Simulation summary

r²SCAN predicts that Y3Ti5CdSi6 (P31m, No. 157) has a magnetization M of 0.4 μB per atom. WC predicts that Ni2MnFe (P4/mmm) has a magnetization M of 1.9 μB per atom. RPBE predicts that the Mn2Fe2Co (100) surface (C2/m, No. 12) (11.5 Å film) has a magnetization M of 2.1 μB per atom. PBEsol gives the (10-10) surface of MnBi (P63/mmc) (11.2 Å film) a magnetization M of 1.8 μB per atom.